[PBEsol] Ge4 Mo1 V1(100) surface (space group P21/m), 6.3 Å film: N(E) within ~0.2 eV of E_F = 0.937 states/eV per atom
[revPBE+U] Cr1 O4 Ti1 (space group Cmmm): N(E) within ~0.2 eV of E_F = 0.174 states/eV per atom, spin polarisation in the vicinity of the Fermi level = 99.90 %, largest atomic spin magnetic moment = 2.570 Bohr magnetons
[rev-vdW-DF2] Co1 Ge6 Ni1 Ru1 (space group Imm2): N(E) within ~0.2 eV of E_F = 0.439 states/eV per atom
[PBE] C1 N1 Nb1 Zr1(11-20) surface (space group R3m), 9.6 Å film: N(E) within ~0.2 eV of E_F = 0.310 states/eV per atom
[PBE] NiCo2SiGe (space group P3m1), (11-20) surface, 7.6 Å film: N(E) within ~0.2 eV of E_F = 0.998 states/eV per atom
[WC] Ge1 Pt2 Si1(100) surface (space group Pmn21), 3.7 Å film: N(E) within ~0.2 eV of E_F = 0.535 states/eV per atom
[LDA] B2 CoAl (space group Pm-3m): N(E) within ~0.2 eV of E_F = 0.394 states/eV per atom, average Fermi velocity = 3.387 10⁵ m/s
[PBE] Ga3 Pt2 (space group P-3m1): N(E) within ~0.2 eV of E_F = 0.226 states/eV per atom
[PBE] WRu (space group R-3m), (11-20) surface, 8.3 Å film: N(E) within ~0.2 eV of E_F = 0.929 states/eV per atom
[WC] Ru2 V1 Y1 (space group P4/mmm): N(E) within ~0.2 eV of E_F = 0.751 states/eV per atom, average Fermi velocity = 2.731 10⁵ m/s
[PBEsol] Cu, (001) slab, about 14 Å thick, with Pd for the outermost Cu: N(E) within ~0.2 eV of E_F = 0.463 states/eV per atom
[optB88-vdW] bcc Au(110) surface, 4.6 Å film: N(E) within ~0.2 eV of E_F = 0.323 states/eV per atom
[PBE] rock-salt TiN(110) surface, 8.9 Å film: N(E) within ~0.2 eV of E_F = 0.396 states/eV per atom
[LDA] ZrSe2 (space group P63/mmc) (remark: doubtful): N(E) within ~0.2 eV of E_F = 0.253 states/eV per atom
[LDA] Al1 N2 Nb1(11-20) surface (space group R-3m), 7.2 Å film: N(E) within ~0.2 eV of E_F = 0.371 states/eV per atom
[PBEsol] Bi1 Sb1, (11-20) slab, about 9 Å thick, with Pb for the outermost Sb: N(E) within ~0.2 eV of E_F = 0.611 states/eV per atom